Simulation summary

Hg₂MgBe₂Se₃Te₂ in Cm by WC (remark: doubtful: it includes the strain energy of another functional's geometry) -> energy relative to the composition-weighted average of Hg₂Be₃Se₃Te₂ and Hg₂Mg₃Se₃Te₂ in their Cm forms 35.33 meV/atom